Crystal	Space group	Functional	Remark	Formation enthalpy [eV per atom]
ScO2	I41/amd	MACE-MPA-0 (machine-learned potential)	-	-2.73
Mo4Ni	Fmmm	SOGGA	-	0.04
La3Ni2Ge2	Immm	r2SCAN	-	-0.69
Cs4CuAgAs2	C2/m	HSE06	doubtful: it includes the strain energy of another functional's geometry	-0.40
Ga4B2As5Sb	P3m1	PBEsol	-	0.03
tetragonal Au₂SnSb	P4/mmm	HSE06	-	-0.03
NpRu2Ge2	I4/mmm	PBEsol	-	-0.23
orthorhombic CaGa	Pnma	HSE06	-	-0.47